Computed values

polar orthorhombic (Pca21) HfO2 with Ce on 6.25% of the cation sites, (001) film at -2% biaxial strain, one quasi-random Hf30Ce2O64 cell, uniform polarization reversal with the polar and spacer layers swapping roles by r2SCAN+rVV10 (remark: this method missed its lab check; real films switch at far lower fields) -> forward intrinsic coercive field (maximum-slope estimate from the switching path) 18.0 MV/cm, E_c,int from the path's maximum slope, backward direction 17.8 MV/cm
polar orthorhombic (Pca21) ZrO2 with Ce on 6.25% of the cation sites, (001) film at -2% biaxial strain, one quasi-random Zr30Ce2O64 cell, uniform polarization reversal through the tetragonal structure by GGA-PBEsol (remark: the same calculation in r2SCAN+rVV10 missed its lab check; real films switch at far lower fields) -> forward intrinsic coercive field (maximum-slope estimate from the switching path) 8.6 MV/cm, E_c,int from the path's maximum slope, backward direction 8.1 MV/cm
Hf0.5Zr0.5O2 in space group Pca2₁ (No. 29), (001) film with ε_xx = ε_yy = +1% in the film plane, one Hf16Zr16O64 SQS supercell, homogeneous reversal via space group Pbcm, O atoms traversing the cation planes by r²SCAN (remark: the same calculation in r2SCAN+rVV10 missed its lab check; real films switch at far lower fields) -> forward intrinsic coercive field (maximum-slope estimate from the switching path) 16.5 MV/cm, E_c,int from the path's maximum slope, backward direction 16.5 MV/cm
polar orthorhombic (Pca21) Hf0.5Zr0.5O2 with Ce on 6.25% of the cation sites, (111) film with ε_xx = ε_yy = +3% in the film plane, one Hf15Zr15Ce2O64 SQS supercell, homogeneous reversal via space group Pbcm, O atoms traversing the cation planes by r2SCAN+rVV10 (remark: this method missed its lab check; real films switch at far lower fields) -> forward intrinsic coercive field (maximum-slope estimate from the switching path) 15.7 MV/cm, E_c,int from the path's maximum slope, backward direction 16.1 MV/cm
wurtzite-type AlN with magnesium substituted on 16.7% and tantalum on 8.33% of the cation sites, (0001) epitaxial film, biaxial strain of +1%, alloy modelled by one Al36Mg8Ta4N48 SQS, spatially uniform P reversal passing through hexagonal BN-like layers by r²SCAN (remark: the same calculation in r2SCAN+rVV10 missed its lab check; real films switch at far lower fields) -> forward intrinsic coercive field (maximum-slope estimate from the switching path) 25.8 MV/cm, E_c,int from the path's maximum slope, backward direction 24.2 MV/cm
Sr-substituted polar orthorhombic Hf0.5Zr0.5O2 with Sr on 3.12% of cation sites and 1.56% of the O sites vacant to compensate it, stress-free, single Zr16Hf15SrO63 special quasirandom structure, collective polarization reversal through the nonpolar tetragonal intermediate by r2SCAN+rVV10 (remark: this method missed its lab check; real films switch at far lower fields) -> forward intrinsic coercive field (maximum-slope estimate from the switching path) 10.8 MV/cm, E_c,int from the path's maximum slope, backward direction 7.9 MV/cm
Al-substituted polar orthorhombic HfO2 with Al on 6.25% of cation sites and 1.56% of the O sites vacant to compensate it, (001) film with ε_xx = ε_yy = -2% in the film plane, one Hf30Al2O63 SQS supercell, homogeneous reversal via space group Pbcm, O atoms traversing the cation planes by r2SCAN+rVV10 (remark: this method missed its lab check; real films switch at far lower fields) -> forward intrinsic coercive field (maximum-slope estimate from the switching path) 18.0 MV/cm, E_c,int from the path's maximum slope, backward direction 14.4 MV/cm
polar orthorhombic (Pca21) HfO2 with Gd on 6.25% of the cation sites and Nb on 6.25% of the cation sites, zero external stress, one special quasi-random Hf28Gd2Nb2O64 cell, domain-wall-free switching with interchange of the spacer and polar layers by r²SCAN (remark: the same calculation in r2SCAN+rVV10 missed its lab check; another path to the same state is lower; real films switch at far lower fields) -> forward intrinsic coercive field (maximum-slope estimate from the switching path) 13.2 MV/cm, E_c,int from the path's maximum slope, backward direction 14.7 MV/cm